{"compound": "amorphous mixed oxide of indium, gallium and zinc in the atomic proportions 3:1:2", "system": "In atom (bonded to 5 O; 3.76 Å from the defect) at interstitial H (charge +1; as a hydroxyl; nearest metals In at 2.6 Å, In at 2.6 Å, In at 2.7 Å, In at 3.1 Å and In at 3.3 Å)", "method": "DFT (r2SCAN)", "remark": "not checked against measurements; a learned potential made the glass; without the cell's charged background, about 0.2 eV higher per unit of positive charge; with the core hole its sign may differ", "In 1s binding energy shift in the initial-state approximation, relative to the In mean in the pristine film [eV]": 0.18, "In 1s binding energy shift in the initial-state approximation, relative to the same atom without the defect [eV]": 0.04}
{"compound": "F-atom loss on electron ionization of gaseous WF(NH2) (products: W(NH2)⁺ + F + 2 e⁻)", "method": "r2SCAN-D4//ωB97X-D3(BJ)", "remark": "not checked against measurements; a ground state's spin is unsure", "thermochemical onset at 0 K [eV]": 12.60}
{"compound": "tetragonal dimolybdenum nitride", "space_group": "I4_1/amd", "system": "free-standing (001) slab, 0.79 nm thick,, 12 atomic layers, 300 K, current along the more conductive in-plane <100> axis, by projection on atomic spheres", "method": "DFT (r2SCAN)", "relative contribution of atomic layer 1 from the top (molybdenum) to the ballistic conductance [%]": 14.1, "relative contribution of atomic layer 2 from the top (nitrogen) to the ballistic conductance [%]": 1.2, "relative contribution of atomic layer 3 from the top (molybdenum) to the ballistic conductance [%]": 13.0, "relative contribution of atomic layer 4 from the top (molybdenum) to the ballistic conductance [%]": 5.6, "relative contribution of atomic layer 5 from the top (nitrogen) to the ballistic conductance [%]": 1.4, "relative contribution of atomic layer 6 from the top (molybdenum) to the ballistic conductance [%]": 14.8}
{"compound": "Ge substituting for one Al atom in the top layer of Al/Co-terminated CoAl(110)", "method": "BEEF-vdW on rescaled rev-vdW-DF2 geometries", "remark": "the same calculation in rev-vdW-DF2 missed its lab check on pure metals", "formation energy of substitutional Ge on the Al site (referenced to the elemental solids) [eV]": -0.05, "segregation energy ΔE_seg referenced to a like site 4.1 Å beneath the surface (negative values favour this site) [eV]": -0.97}
{"compound": "splitting of Al(C2H5)2Cl* into Al(C2H5)Cl* and C2H5* on the Al3Ta(110) surface with aluminum as the outermost layer", "method": "harmonic transition-state theory on rev-vdW-DF2", "remark": "this method missed its lab check on barriers; no saddle was found on the path", "log10 k_fwd (s⁻¹) at 200 °C": 11.6, "log10 k_fwd (s⁻¹) at 300 °C": 12.1, "log10 k_fwd (s⁻¹) at 400 °C": 12.5, "log10 of the reverse reaction rate per site in s⁻¹ at unit coverages and 300 °C": 13.1, "log10 of the reactive sticking coefficient at 300 °C": 0.0}
{"compound": "Si(111) surface with Cl termination", "system": "reaction SiCl2(g) + Cl* → SiCl3* (insertion in a surface bond) at a surface Si atom, 1.15 nm² cell", "method": "r2SCAN+rVV10", "interatomic distance of the newly created Si-Si bond in the reaction product [Å]": 2.48, "length of the newly formed Si-Cl bond in the product [Å]": 2.03}
{"compound": "Al", "space_group": "Fm-3m", "system": "cleavage on the (110) plane, cut between atomic planes 1.41 Å apart", "method": "DFT (r2SCAN)", "unrelaxed separation energy at an opening displacement of 1.4 Å [J/m2]": 1.502, "unrelaxed separation energy at an opening displacement of 1.9 Å [J/m2]": 1.831, "unrelaxed separation energy at an opening displacement of 2.6 Å [J/m2]": 2.099, "unrelaxed separation energy at an opening displacement of 3.6 Å [J/m2]": 2.265, "unrelaxed W_sep at large separation [J/m2]": 2.333}
{"compound": "gaseous CF3C(CF2)CH2", "method": "ωB97M-V//ωB97X-D3(BJ)", "remark": "not checked against measurements", "adiabatic electron affinity [eV]": 1.21}
{"compound": "one Ag atom on free-standing monolayer 1T-HfSe2 with one Se vacancy in the upper face", "system": "where it lands from above, in a periodic sheet of 47 atoms", "method": "HSE06+rVV10 on r2SCAN+rVV10 geometries", "remark": "the spin state depends on the k-mesh", "highest occupied level relative to vacuum on the atom side [eV]": -4.96, "absolute LUMO level on the vacuum scale, atom side [eV]": -4.67}
{"compound": "CHF3 adsorbed on bare amorphous InGaZnO4", "system": "coverage 0.86 per nm², intact", "method": "r2SCAN+rVV10", "remark": "not checked against measurements; one small patch, and a learned potential made the glass", "adsorption energy (negative if bound) [eV]": -0.75}
{"compound": "the gas-phase dissociation OsCp⁺ → Os + Cp⁺", "method": "ωB97M-V//ωB97X-D3(BJ)", "remark": "not checked against measurements; unsure, as CCSD(T) disagrees", "0 K dissociation energy [eV]": 5.34}
{"compound": "aqueous cleavage of the Si-H bond of Si(OSiH3)(SiH3)(OH)-H (a cluster model of silicon with oxygen) by HF2⁻", "system": "3 further explicit waters, etchant at 1 mol/L, associative path", "method": "LC-ωPBE-D3(BJ)/SMD//B3LYP-D4", "remark": "this method missed its lab check; the change with temperature is unreliable", "log10 k (Eyring, per bond, k in s⁻¹, 80 °C, 1 M etchant)": 3.5}
{"compound": "molybdenite (molybdenum disulfide)", "space_group": "P6_3/mmc", "system": "Ge_Mo", "method": "r2SCAN+rVV10", "remark": "this charge state isn't settled", "Bader charge of the Ge atom in charge state 0 [e]": 1.27}
{"compound": "tetragonal Be12Ta", "space_group": "I4/mmm", "system": "r2SCAN structure", "method": "r2SCAN with spin–orbit coupling", "Sharvin conductance per unit area through the (001) plane [×10¹⁵ S/m²]": 0.581, "Sharvin conductance per unit area through the (100) plane [×10¹⁵ S/m²]": 0.387, "Sharvin conductance per unit area through the (110) plane [×10¹⁵ S/m²]": 0.408, "Sharvin conductance per unit area through the (101) plane [×10¹⁵ S/m²]": 0.540, "Sharvin conductance per unit area through the (111) plane [×10¹⁵ S/m²]": 0.514}
{"compound": "polar orthorhombic (Pca21) ZrO2 with Sn on 6.25% of the cation sites", "system": "stress-free, one quasi-random Zr30Sn2O64 cell, single domain, axis 1 the long one and 3 along the polarization as counted from fluorite", "method": "hybrid DFT (HSE06)", "remark": "not checked against measurements", "piezoelectric charge coefficient (d33) [pm/V]": -2.7, "piezoelectric charge coefficient (d31) [pm/V]": -8.9, "piezoelectric charge coefficient (d32) [pm/V]": -2.3, "piezoelectric charge coefficient (d15) [pm/V]": -6.5, "piezoelectric charge coefficient (d24) [pm/V]": 6.1, "d33,f of a substrate-clamped film along the c axis [pm/V]": -5.00}
{"compound": "pristine rutile TiO2(110)", "system": "surface Ti atom (bonded to 5 O, and to Cl of the adsorbate; 1.4 Å below the adsorbate-free surface's top heavy atom; one of 2 alike) beside the adsorbed product of the step MoO2Cl2 → MoO2Cl* + Cl*, coverage 0.87 per nm²", "method": "r2SCAN on r2SCAN+rVV10 geometries", "remark": "the product may have lower forms; less sure, as electrons probably drifted into a level that the hole pulls down", "Ti Bader charge (core-hole state, incl. hole charge) [e]": 2.08}
{"compound": "amorphous In-Ga-Zn oxide (In:Ga:Zn = 1:1:2)", "system": "In atom (bonded to 4 O and 1 H; to 5 O without the defect; 2.05 Å from the defect) at an O vacancy holding two H (charge +2; as one H on metal and a hydroxyl; the missing O was bonded to 3 In and 1 Zn; nearest metals Zn at 1.9 Å, In at 2.0 Å, In at 2.3 Å, In at 2.9 Å and Zn at 3.7 Å)", "method": "LAK on r2SCAN geometries", "remark": "such values missed their lab check, which had only other elements; a learned potential made the glass", "¹¹⁵In NQCC (C_Q) [MHz]": 224}
{"compound": "interstitial O in the subsurface of Si-terminated tetragonal MoSi2(112)", "system": "1.2 O atoms/nm², most stable site up to 2.15 Å deep", "method": "rev-vdW-DF2", "remark": "this method missed its lab check on pure metals", "E_abs (O reference: H2O(g) − H2(g), exothermic if < 0) [eV]": 1.55, "ΔE vs. O(ads) [eV]": 2.47}
{"compound": "free-standing (100) slab of nonpolar orthorhombic (Pbcn) Hf0.5Zr0.5O2 with 6 cation layers", "system": "indexed on a 4.9 × 5.7 × 5.2 Å cell, Hf and Zr in alternate planes, with 1 H2O taken up on each face per 30 Å² cell", "method": "LDA on r2SCAN+rVV10 geometries", "remark": "not checked against measurements; sensitive to the arrangement of H", "magnitude of the vacuum-level step across the film [eV]": 0.02}
{"compound": "Co(CO)⁻ + F dissociation channel of electron attachment to an isolated CoF(CO) molecule", "method": "B2GP-PLYP-D3(BJ)//ωB97X-D3(BJ)", "remark": "not checked against measurements", "thermochemical onset at 0 K [eV]": 4.99}
{"compound": "gas-phase reaction Nb(nPr)Cl4 → NbCl4 + nPr", "method": "a collision-limit estimate on ωB97M-V//PBE0-D3(BJ)", "remark": "not checked against measurements", "log10(k∞,max/s⁻¹) at 200 °C": 3.9, "log10(k∞,max/s⁻¹) at 300 °C": 6.7, "log10(k∞,max/s⁻¹) at 400 °C": 8.7}
{"compound": "4H-SiC", "space_group": "P63mc", "system": "vacancy of C next to a vacancy of Si, 4H polytype, charge 0, spin 1, on the hexagonal site of Si and the quasi-cubic site of C, about Cs symmetry, nucleus: Si with 4 C at 1.83 to 1.91 Å, 1.83 Å from the atom with the most spin, mean of 2 alike, the 3rd highest in isotropic coupling's size of 3 such", "method": "DD-PBE0 on HSE06 geometries", "remark": "the ground state is unsure; the isotropic part lacks core polarization", "isotropic hyperfine constant a(²⁹Si) [MHz]": 8.09, "²⁹Si anisotropic hyperfine parameter b (with A∥ = a + 2b) [MHz]": -0.55}
{"compound": "non-crystalline HfO2 with 6.7 surface OH groups per square nanometer", "system": "reaction O-H* + Hf(NMe2)4 → O-Hf(NMe2)3* + HNMe2 (Hf(NMe2)4 = tetrakis(dimethylamido)hafnium) at a full inhibitor layer of butylphosphonic acid (bound by BuPO3H2 + OH* → PC4H10O3* + H2O; 3.3 per nm²), 1.19 nm² cell", "method": "HSE06-D3(BJ)//r2SCAN+rVV10", "remark": "not checked against measurements; from a constrained structure, not a true saddle; one patch of a glass that a learned potential made", "apparent activation energy relative to the separated reactants [eV]": 1.62, "ETS − EIS, with the adsorbed state as initial state (IS) [eV]": 2.42, "ΔE‡ shift of the TS level by the inhibitor (inhibited − uninhibited, best site on each) [eV]": 3.67}
{"compound": "the aqueous equilibrium [WO2Cl(OH)(H2O)2] ⇌ [WO2Cl(OH)2(H2O)]⁻ + H⁺", "method": "LC-ωPBE-D3(BJ)/SMD//B3LYP-D4 with no outer waters and a literature proton hydration energy", "remark": "the same calculation in ωB97M-V/SMD missed its lab check; the method's mean absolute error on like measurements is 4.1 log units", "−log₁₀ Ka (T = 25 °C)": 0.6}